DFT-PBEsol run on Mo diffusion along the (11-24)[1-100] symmetric tilt grain boundary in hcp Ru (remark: the same calculation in r2SCAN missed its lab check) finished: migration barrier of the pair of substitutional Mo and a vacancy on Ru sites (along [1-100]) = 2.18 eV, migration barrier of the pair of substitutional Mo and a vacancy on Ru sites (along [22-4-3]) = 2.04 eV, migration barrier of the Mo interstitial or interstitialcy (along [1-100]) = 2.19 eV, migration barrier of the Mo interstitial or interstitialcy (along [22-4-3]) = 1.70 eV